Computed values

According to r²SCAN, rhombohedral BaBiCaO₆P (space group #146) has a static dielectric constant of 47.4.

According to GGA-PBEsol, β-tricalcium dinitride has a frequency of the lowest Γ-point optical mode (negative values denote imaginary frequencies) of 147.4 1/cm, a direction-averaged lattice contribution to the thermal conductivity at room temperature of 6.908 W/m-K, a lattice contribution to the thermal conductivity normal to the c axis at room temperature of 6.516 W/m-K, a lattice thermal conductivity κ_L along c at room temperature of 7.693 W/m-K and an average lattice thermal conductivity of the isotopically pure crystal at room temperature of 6.981 W/m-K.

At the GGA-PBEsol level, PdPbF6 (space group R-3) (+2% biaxial strain in the (0001) plane) shows a static dielectric constant of 9.5.

At the HSE level, orthorhombic Ge₄MoSi₄Ti₂W (space group #21) shows a compression modulus of 162 GPa.

According to r²SCAN, orthorhombic lanthanum orthotantalate (+2% uniaxial strain along [010], other dimensions held) has a ⟨d_NN⟩ of 2.031 Å, a minimum distance from La to its nearest neighbors of 2.402 Å and a maximum distance from La to its first-shell neighbors of 3.027 Å.

In the lab, CaO (Fm-3m) shows a formation enthalpy of -635.5 kJ/mol, or -3.293 eV/atom (298.15 K). At the GGA-PBEsol level, rock-salt calcia shows a heat of formation of -3.05 eV atom⁻¹.

According to GGA-PBEsol, hexagonal CuGeNS (space group #186) (remark: without LO-TO splitting) has a top zone-centre optical mode of 1050 1/cm.

At the r²SCANh level, tetragonal InKS₂ (space group #119) shows a computed minimum direct band gap of 2.846 eV.

According to GGA-PBEsol, CaAl2Ga4 (space group I4/mmm) has an atomic volume of 18.5 A^3/atom.

At the r²SCAN+rVV10 level, tetragonal GaTaW₂ (space group #123) shows an electronic DOS in a window of about ±0.2 eV centered on the Fermi energy of 0.628 states/eV per atom and a Fermi velocity averaged over the Fermi surface of 3.638 10⁵ m/s.

According to HSE, tetragonal In₂N₄SnZn (space group #82) has a computed band gap E_g of 0.80 eV.

At the HSE level, rhombohedral Al₃As₆Ga₄P (space group #160) (on the lattice of In4Al3PAs6) shows a computed minimum direct band gap of 0.866 eV.